Calculated properties

[GGA-PBEsol] orthorhombic ordered In0.8Ga0.2P [Imm2, no. 44]: lowest optical phonon at the zone centre (negative if imaginary) = 55.78 cm⁻¹
[r²SCAN] monoclinic ordered W0.6Mo0.4Si2 [C2/m, no. 12] (remark: doubtful: it includes the strain energy of another functional's geometry): formation energy = -0.37 eV per atom
[DFT-LDA] trigonal Ge2Si [P3m1, no. 156], neutral vacant Si site (Va_Si) (site 2 of 4), supercell of 36 atoms: computed gap between filled and empty levels = 0.000 eV
[PBE+D3] hexagonal α-Al2S3 (remark: doubtful: it includes the strain energy of another functional's geometry): formation energy = -1.16 eV per atom; vs lab value: formation enthalpy = -724 kJ/mol (single crystal, 298 K)
[MACE-MPA-0 (machine-learned potential)] orthorhombic BaSrTi2O6 [Amm2, no. 38], neutral vacant O site (Va_O) (site 2 of 4), 30-atom supercell, elemental reference states: formation energy = 5.11 eV
[PBE+D3(BJ)] monoclinic ordered Sn0.5Ge0.5Se2 [C2/m, no. 12], freestanding sheet, 2L: mean distance to the nearest neighbour = 2.611 Å, height between the outermost atoms = 9.055 Å, mean spacing of the layers = 5.919 Å
[PBE0] Mg2TiSiO6 [R3], neutral Mg-on-Ti antisite, 40-atom cell: computed widest gap near the Fermi level = 4.218 eV, computed gap between filled and empty levels = 0.000 eV, net spin moment of the cell = 2 μB, largest spin moment on one atom = 0.339 μB
[GGA-PBEsol] LiInTe2 [P3m1]: formation energy = -0.51 eV per atom
[DFT-LDA] ScNbCo2Sb2 [R3m], Lu substituting for Sc, 1 in 4: substitution energy = 0.40 eV
[AM05] KInTe2 [I4/mcm], (101) surface, 8.5 Å film: ionization energy = 4.56 eV
[GGA-PBE] trigonal Pb3SSeTe [P3m1, no. 156], (11-20) surface plane, 4.3 Å slab (remark: doubtful: it includes the strain energy of another functional's geometry): surface energy = 0.17 J/m²
[GGA-PBEsol] trigonal Cd2HgSe2S [P3m1, no. 156]: formation energy = -0.46 eV per atom